Calculations on the etch step (*Si)2SiF2 + Br2(g) → (*Si)SiBrF2 + *SiBr (Br2 breaking the Si-Si back bond; once the site has reacted with 1 F2) on Si(111), with one F on each top Si atom (1.15 nm² cell) with r2SCAN+rVV10 (remark: an adsorbed atom starts beneath the surface; other bonds change too) yield a shorter newly formed Si-Br bond length in the product of 2.19 Å and a newly formed Si-Br bond distance in the relaxed product, longer of two of 2.29 Å.